- Ir8Cu (No. 139): PET-OMAD-S (machine-learned potential) bulk modulus B 350 GPa
- MgMnNi2N (No. 123): PBEsol electronic DOS in a window of about ±0.4 eV centered on the Fermi energy 0.721 states/eV per atom, spin polarization near EF -7.28 %, VRH shear modulus G 87.34 GPa, Hill-averaged Young's modulus 223.8 GPa, elastic constant C11 294.1 GPa, elastic constant C12 106.1 GPa
- Pt5Al (100) (No. 12), thickness t = 22.9 Å: BEEF-vdW (remark: doubtful: it includes the strain energy of another functional's geometry) surface energy per unit area 1.57 J/m2
- Ir2NiO6 (001) (No. 136), thickness t = 13.9 Å: optB88-vdW electron work function 5.85 eV
- ScIn3Al4N8 (No. 156), In-site Ga (GaIn) (site 3 of 3), 1 out of 9: MS-B86bl calculated largest eigenvalue gap in the neighborhood of the Fermi level 1.215 eV, calculated HOMO-LUMO energy gap ΔEHL 1.215 eV
- BeHg4Te5 (No. 82): PBEsol ΔEf -0.17 eV atom⁻¹
- K2NbSnO6 (No. 225), Nb-site Ta (TaNb), 1 out of 4: r2SCAN lattice parameter along the a axis 8.082 Å, avg. dopant–NN distance (6 neighbors) 1.981 Å, atomic volume change ΔΩ/Ω0 -0.047 %
- Fe2Co5Si (No. 55), neutral Fe monovacancy (VFe), 32 atoms/cell: r2SCAN average nearest-neighbor outward relaxation at the defect site -0.038 Å, max. displacement of host atoms 0.210 Å